Calculated properties

* ScZr4Ti in C2/c: r²SCAN unscreened Drude ħω_p 2.29 eV, minimum Drude plasma frequency over polarization directions 1.55 eV, energy of the lowest plasmon mode 15.48 eV, localized surface plasmon resonance quality factor −ε_1/ε_2 at 633 nm 0.09, solar-weighted absorptance of an optically thick sample 38 %, VLT (10 nm film) 18 %
* Ca2 Cu3 Ga4 Mg1 in P-4m2, #115: r²SCAN unscreened Drude ħω_p 6.34 eV, minimum Drude plasma frequency over polarization directions 5.47 eV, energy of the lowest plasmon mode 13.07 eV, localized surface plasmon resonance quality factor −ε_1/ε_2 at 633 nm 1.2, solar-weighted absorptance of an optically thick sample 26 %, VLT (10 nm film) 39 %